Calculated properties

[PBEsol] ordered Ga₀.₇₅Al₀.₂₅Sb (Cm, #8): calculated widest band gap in the vicinity of the Fermi level = 0.235 eV, calculated HOMO-LUMO energy gap ΔE_HL = 0.235 eV